* 2×2 adatom structure of clean Ge(111), reaction Si(SiH3)4(g) → Si(SiH3)3* + SiH3* (dissociative adsorption; Si(SiH3)3 goes to the Ge adatom and SiH3 to the Ge rest atom) at an adatom and the nearest rest atom (bare Ge and bare Ge), A = 1.66 nm² per surface cell: transition-state theory on rev-vdW-DF2//r²SCAN+rVV10 (remark: r2SCAN+rVV10 missed its lab check on barriers) log10 of the rate constant in s⁻¹ from the adsorbed state at 300 °C 5.9, log10 of the rate constant in s⁻¹ from the adsorbed state at 400 °C 6.8, log10 of the rate constant in s⁻¹ from the adsorbed state at 500 °C 7.4
* SiO2(101) (α-cristobalite, 4.9 single silanols/nm²), reaction O-SiH(OH)2* + H2O → O-Si(OH)3* + H2 (co-reactant's ligand exchange; following O-H* + SiH(NMe2)3 → O-SiH(NMe2)2* + HNMe2 and then O-SiH(NMe2)2* + H2O → O-SiH(NMe2)(OH)* + HNMe2 and then O-SiH(NMe2)(OH)* + H2O → O-SiH(OH)2* + HNMe2; the grafted Si is bonded to one O of the surface), in-plane supercell area of 1.63 nm²: transition-state theory on RPBE//r²SCAN+rVV10 (remark: r2SCAN+rVV10 missed its lab check on barriers; a higher saddle may lie on the way) log10 of the rate constant (s⁻¹) for reaction from the adsorbed state at 300 °C -1.7, log10 of the rate constant (s⁻¹) for reaction from the adsorbed state at 400 °C 0.4